r²SCAN+rVV10 gives ZrHf2S3Se3 (space group P3m1) (remark: doubtful: it includes the strain energy of another functional's geometry) an enthalpy of formation of -1.72 eV per atom.

hybrid DFT (HSE06) gives Cs5AgCl4 (space group I4/mmm) (+1.6% uniaxial deformation along [001], cell otherwise fixed) an average nearest-neighbor distance of 3.541 angstrom, a minimum first-shell coordination distance d_min of Ag of 3.586 angstrom and a d_max from Ag to its first coordination shell of 3.853 angstrom.

PET-OMAD-S (machine-learned potential) predicts that tungsten(VI) sulfide (space group Im-3) has a lowest optical phonon frequency at Γ (imaginary shown as negative) of 36.34 cm⁻¹.

DFT (PBEsol) gives La3EuPo4 (space group Pm-3m) a mean density of states in a window of roughly ±0.4 eV centred on EF of 0.832 states/eV per atom, a spin polarisation in the vicinity of the Fermi level of 24.76 %, a Hill shear modulus of 22.11 GPa, an aggregate Young's modulus Y (VRH) of 57.83 GPa, an ω_max(Γ) of the simulation cell of 133.2 cm⁻¹ and a highest spin moment of any atom of 6.885 μ_B.

DFT (PBEsol) predicts that GeSi6C (space group R3m) (+2.4% [1-100] uniaxial strain) (remark: without LO-TO splitting) has a highest-frequency Γ mode without LO–TO splitting of 733 cm⁻¹.

hybrid DFT (HSE06) predicts that LaLu2In3 (space group P4/mmm) (remark: without LO-TO splitting) has a highest-frequency Γ mode without LO–TO splitting of 124 cm⁻¹.

DFT (PBEsol) gives AuSn2In (space group I4/mmm) (keeping the AuAg2In lattice) (remark: doubtful) an average electron speed at the Fermi level of 13.91 10⁵ m/s.

BLYP gives SrZnC2O6 (space group R-3) (+0.75% biaxial strain parallel to (10-10)) a volume of 12.6 Å³/atom.

PET-MAD-S 1.6+D3(BJ) (machine-learned potential) gives Cd3MgSTe3 (space group P3m1) a lowest optical phonon frequency at Γ (imaginary shown as negative) of 18.29 cm⁻¹, an average κL at 300 K of 2.951 W m-1 K-1, a lattice thermal conductivity κ⊥ (normal to c) at 300 K of 3.251 W m-1 K-1, a lattice thermal conductivity κL along c at 300 K of 2.352 W m-1 K-1 and an average κL at 300 K (isotopically pure) of 2.998 W m-1 K-1.

DFT (r2SCAN) predicts that Zr3GeO8 (space group I-42m) has a one-third of the trace of the high-frequency dielectric tensor of 4.785, a direction-averaged n(0) of 2.187 and a Δn (ne − no) of -0.086.

DFT (r2SCAN) predicts that ZrTiZn4 (space group F-43m) (+0.75% biaxial strain in the (001) plane) has a volume of 15.9 Å³/atom.

vdW-DF3-opt1 gives Nb3Rh (space group Fm-3m) a mean density of states in a window of roughly ±0.2 eV centred on EF of 0.698 states/eV per atom and an energy difference ΔE with respect to the Pm-3n phase of 51.82 meV per atom.

r²SCAN+rVV10 gives ZrPd5As (space group P4/mmm) a mean density of states in a window of roughly ±0.2 eV centred on EF of 0.352 states/eV per atom.

DFT (LDA) gives SrSnS2 (space group R-3m) a hole effective mass mh* harmonically averaged over directions of 0.288 mₑ.

hybrid DFT (HSE06) predicts that ReRh2 (space group Cmcm) (+1% biaxial strain parallel to (010)) has a volume of 13.8 Å³/atom.

PET-MAD-S 1.6 (machine-learned potential) gives TaNbN2 (space group Pmm2) a volume of 10.8 Å³/atom.